Crystal, System, Method, Remark, per-cell infrared absorption intensity for light polarized normal to the surface [km/mol]
clean Si(001)-(2×1) surface, "band of the bend of SiH bonded to three Si (2 modes per cell) at the reacting site after the step SiH4(g) → SiH3* + H* (at the two atoms of one dimer (bare Si and bare Si)), in-plane cell area of 2.4 nm²", DFT-PBEsol, not checked against measurements; the product may have lower forms, 0.1